Compound  Space group  System  Functional  Ionization potential [eV]
(100)-oriented Sr₄BiSb surface  I4mm  5.0 Å thick film  DFT-PBEsol  2.36
Bi₃SbTe₆  Cm  2D slab, layer number N = 1  PBE+D3(BJ)  5.22